Q: What does HISS give for In4GaTe5 in Immm, No. 71?
A: The computed energy gap is 0.00 eV.

Q: What does DFT (LDA) give for a neutral C vacancy (site 2 of 2) in Si8C7Ge in F-43m (64-atom cell, from the pure elements) (remark: doubtful: it includes the strain energy of another functional's geometry)?
A: The E_form is 4.37 eV.

Q: What does DFT-HSE06 give for Pt7Sn3 in C2/m?
A: The computed energy gap is 0.00 eV.

Task: estimate the DFT-r2SCAN result for the (11-20) UBi2O6 surface in P-3m1, No. 164 (d_slab = 7.8 Å).
Answer: surface energy per unit area 0.55 J m⁻²

Q: What does DFT-PBEsol give for Ni on the Cu site (site 1 of 2) in Ti8MnCu3 in P4/mmm, No. 123 (1 out of 12)?
A: The ΔE_sub is -0.47 eV.

Task: estimate the BEEF-vdW result for the (110) Cs4CrTe4 surface in I-42m, No. 121 (d_slab = 10.6 Å).
Answer: maximum local spin moment 2.394 μ_B

Task: estimate the r2SCANh result for a neutral H interstitial in LaPO4 in P21/c (24-atom cell).
Answer: computed maximum gap around the Fermi energy 4.255 eV, computed energy gap between occupied and unoccupied states 2.139 eV, total magnetic moment per cell 1 μ_B and maximum local spin moment 0.091 μ_B
Experiment gives undoped LaPO4 (P21/c) a band gap of 8.7 eV.

Task: estimate the DFT-HSE06 result for Cu10Zn8InSn in I4/mmm, No. 139 (remark: doubtful: the cell and its end members may not have kept one structure).
Answer: enthalpy of mixing ΔH_mix from the P4/mmm end members Cu5Zn4In and Cu5Zn4Sn -1.874 meV/atom

Task: estimate the OFR2 result for Zr substituting for La (next to 4 Al and 4 Mg) in MgLa3Al2 in P-3m1 (1 in 18).
Answer: density of states N(E) averaged over approximately E_F ± 0.4 eV 0.726 states/eV per atom

Task: estimate the r2SCAN+rVV10 result for the (10-10) surface of Ti2Co3Ga in P-3m1 (3.5 Å film) (remark: doubtful).
Answer: density of states N(E) averaged over approximately E_F ± 0.2 eV 0.728 states/eV per atom, spin polarization near E_F -16.34 % and maximum local spin moment 1.558 μ_B

Task: estimate the DFT-HSE06 result for the (100) Si3C2Ge surface in Pmn21, No. 31 (d_slab = 9.3 Å) (remark: doubtful: this k-mesh is coarse for a metal).
Answer: electron affinity (EA) 4.59 eV

Q: What does DFT-PBEsol give for FePt5Zn4 in P4/mmm, No. 123?
A: The minimum optical phonon frequency ω_min at the Γ point (imaginary modes negative) is 42.71 cm-1.